According to DFT-r2SCAN, F at the N position adjacent to Sn at the Ga position in wurtzite GaN [P63mc] (charge state +1) has an average net Bader charge of 2 nitrogen atoms at a distance of 3.5 Å from the defect centre of -1.59 e and an average net Bader charge of 3 gallium atoms at a distance of 4.0 Å from the defect centre of 1.63 e.
According to DFT-HSE06, oxygen vacancy with incorporated hydrogen near the interface of amorphous SiO2 on amorphous InGaZnO4, model 2 (0.4 Å from interface 1 on the amorphous SiO2 side) (remark: one site in one model) has a net spin magnetic moment in charge state +1 of 0.00 μ_B, a H–Si bond length, the shortest bond of the H atom, in charge state +1 of 1.523 angstrom and an IAO charge on the hydrogen atom (q = +1) of -0.23 e.